Q: What does transition-state theory on ωB97M-V//r2SCAN+rVV10 give for (cyclopentadienyl)tris(dimethylamido)hafnium adsorbed on a full inhibitor layer of trimethoxy(phenyl)silane (bound by SiPh(OMe)3 + H* → SiC8H11O2* + CH4O; 2.1 per nm²) on a-SiO2 with a surface OH coverage of 4.1 per nm² (A = 1.45 nm² per cell) (remark: not checked against measurements; one patch of a glass that a learned potential made; the slab has a lower form; with estimated vibrations)?
A: The Arrhenius parameter Ea of molecular desorption at 250 °C is 0.76 eV, the lg(k_des/s⁻¹), molecular desorption, T = 150 °C is 10.0, the lg(k_des/s⁻¹), molecular desorption, T = 250 °C is 11.8 and the lg(k_des/s⁻¹), molecular desorption, T = 350 °C is 12.9.